DFT results

orthorhombic Lu₂Ni₂Al (space group Immm), averaged over orientations, single crystal with fully diffuse surfaces by PBEsol + a Boltzmann size-effect model (remark: not checked against measurements; its bulk resistivity comes from a calculation that missed its lab check) → electrical resistivity as a 5 nm thin film at 295 K 42.9 μΩ·cm, electrical resistivity as a 10 nm thin film at 295 K 34.5 μΩ·cm, electrical resistivity as a 20 nm thin film at 295 K 30.2 μΩ·cm, electrical resistivity as a 50 nm thin film at 295 K 27.8 μΩ·cm